DFT results

- bare a-InGaZnO$_{4}$ surface, surface Zn atom (bonded to 3 O, and to O of the adsorbate; 1.6 Å below the adsorbate-free surface's top heavy atom) beside intact adsorbed acetic acid, θ = 0.86 nm⁻²: PBEsol ΔSCF on r2SCAN+rVV10 geometries (remark: its lab check passed, but had no case like this; one small patch, and a learned potential made the glass; at best metastable, as a reacted form is lower) Zn 2p3/2 binding energy shift relative to the substrate peak 0.27 eV